Computed values

Calculations on Pt (111) on a CaWO4 (112) substrate, lattice match 2 with r2SCAN+rVV10 with HSE06 band edges (remark: this method failed a lab check: a barrier's change between two metals on one substrate) yield an electron barrier of 2.16 eV and a hole barrier of 3.42 eV. Calculations on Ta2AlC (0001) on an AlN (0001)A substrate with r2SCAN+rVV10 with HSE06 band edges (remark: this method failed a lab check: a barrier's change between two metals on one substrate) yield an electron barrier of 2.46 eV and a hole barrier of 3.18 eV.